First-principles data

r2SCAN run on TmVO3 [Pnma, No. 62], (121) face finished: ΔE_H* (r2SCAN) = 0.01 eV, DFT-r2SCAN CH3 adsorption energy = 0.18 eV, E_ads(H) − E_ads(CH3) (r²SCAN) = -0.16 eV
HSE06 run on Cu2GaSe3 [Cc] finished: ΔHf = -0.45 eV atom⁻¹
r2SCAN run on Ta4BS5 [C2/m, No. 12], (100) face finished: surface energy σ = 0.31 J/m²
HSE06 run on Tm4Zr3O12 [P-1, No. 2] (remark: 4f levels left out) finished: calculated band gap Eg = 5.87 eV